First-principles data

Compound; Symmetry; System; Theory; Remark; Result
Zr3NbC4; Pmmm, no. 47; -; DFT-PBEsol; -; "N(E) within ~0.2 eV of EF 0.239 states/eV per atom; shear modulus (VRH average) 187.3 GPa; Young's modulus E in the Hill approximation 452.1 GPa; Poisson's ratio (Voigt–Reuss–Hill average) 0.207; longitudinal sound velocity vl (polycrystalline) 8.491 km/s; transverse acoustic velocity vT in polycrystalline form 5.161 km/s"
MoRu3; P63/mmc; -; DFT (LDA); -; N(E) within ~0.2 eV of EF 0.958 states/eV per atom
Ga2InBSb4; Pm, no. 6; +1% biaxial strain parallel to (001); MS-B86bl; doubtful: the average over energy may be far from the value at the Fermi level itself, and can even change the other way; N(E) within ~0.2 eV of EF 0.053 states/eV per atom
MnCoNiAl; F-43m; -; MS-PBEl; -; "N(E) within ~0.2 eV of EF 0.224 states/eV per atom; average Fermi velocity 7.228 10⁵ m/s; near-EF spin polarization 98.85 %; largest local spin magnetic moment μ_spin 3.333 μ_B"
MgSc2Al; Fm-3m; on the lattice of MgY2Al; DFT-HSE06; -; "N(E) within ~0.2 eV of EF 0.619 states/eV per atom; average Fermi velocity 3.902 10⁵ m/s"
Pb5Ge2Si3; Imm2, no. 44; constrained to the Sn5Ge2Si3 lattice; DFT-PBEsol; -; N(E) within ~0.2 eV of EF 0.197 states/eV per atom
ReFe2In; Fm-3m; -; DFT-r2SCAN; -; "N(E) within ~0.2 eV of EF 1.419 states/eV per atom; average Fermi velocity 1.643 10⁵ m/s; near-EF spin polarization -28.00 %; largest local spin magnetic moment μ_spin 2.688 μ_B"
MoTi2Hf; Immm, no. 71; constrained to the HfTi2Cr lattice; DFT-HSE06; -; "N(E) within ~0.2 eV of EF 0.708 states/eV per atom; average Fermi velocity 4.018 10⁵ m/s"
GaNi2Sb; P-6m2, no. 187; -; BLYP; -; "N(E) within ~0.2 eV of EF 0.622 states/eV per atom; average Fermi velocity 5.671 10⁵ m/s"
dihafnium nitride; I41/amd, no. 141; -; HSE12s; -; N(E) within ~0.2 eV of EF 0.353 states/eV per atom
ZrIr2SSe5; Cm; at 3 GPa; rVV10; -; N(E) within ~0.2 eV of EF 0.498 states/eV per atom
GaAg2Ca3; Cmmm, no. 65; -; BEEF-vdW; -; N(E) within ~0.2 eV of EF 0.577 states/eV per atom
rock-salt ZrN; Fm-3m; -; HSEsol; -; "N(E) within ~0.2 eV of EF 0.273 states/eV per atom; average Fermi velocity 12.24 10⁵ m/s"
Al3Rh2Mn; P4/mmm, no. 123; -0.75% biaxial strain parallel to (001); optB88-vdW; -; "N(E) within ~0.2 eV of EF 0.323 states/eV per atom; near-EF spin polarization -7.02 %; largest local spin magnetic moment μ_spin 2.350 μ_B"
MoZrSe3Te; P3m1, no. 156; pressurized to 2 GPa; BEEF-vdW; -; N(E) within ~0.2 eV of EF 0.472 states/eV per atom
GaNiLa2; Amm2, no. 38; -; DFT-r2SCAN; -; "N(E) within ~0.2 eV of EF 0.955 states/eV per atom; average Fermi velocity 2.863 10⁵ m/s"